Computed values

gamma-Ni31Si12 by r²SCAN → Ni 3d partial density of states at the Fermi level per eV per Ni atom 0.60, Si 3p partial density of states at the Fermi level per eV per Si atom 0.28
hexagonal intermetallic AgAu3 (space group #194) by r²SCAN → ⟨q_Bader⟩(Ag) 0.30 e, ⟨q_Bader⟩(Au) -0.10 e
orthorhombic intermetallic NiCu3 (space group #62) by r²SCAN → ⟨q_Bader⟩(Ni) -0.08 e, ⟨q_Bader⟩(Cu) 0.03 e
tetragonal calcium nickel indium arsenide Ca2Ni4InAs3 (space group #115) by r²SCAN → ε″ (interband, 3 eV) 7.0, ε″ (interband, 5 eV) 7.2